Simulation summary

## Ag8Sn3Ge in P1
PBEsol results
Ge–neighbour distance averaged over the 12 closest atoms: 2.963 angstrom